At the r2SCAN-L level, Y₂NiGe₆ in #38 shows a calculated band gap E_g of 0.00 eV.

According to r2SCAN+D4, CClF₃ (chlorotrifluoromethane) in #36 has a calculated band gap E_g of 7.46 eV.

According to DFT (PBEsol), Ta₇Mo in #139 (+1.5% biaxial strain in (001), no Poisson relaxation) has a calculated band gap E_g of 0.00 eV.

According to r2SCAN meta-GGA, InAl₂NSb₂ in #156 (using the InAl₂NAs₂ cell parameters) has a calculated band gap E_g of 0.00 eV.

At the HSE06 hybrid DFT level, Ir4CuAuZn6 in P2/m shows a calculated band gap E_g of 0.00 eV.

According to HSE06 hybrid DFT, La₂NP in #129 (under 2 GPa) has a calculated band gap E_g of 0.38 eV.

According to r2SCAN+D3(BJ), C51H33Cl3O4S4 in P1 (remark: doubtful: the cell isn't fully relaxed) has a calculated band gap E_g of 2.79 eV.

At the DFT-LDA level, GeSb₂Se₄ in #119 shows a calculated band gap E_g of 0.00 eV.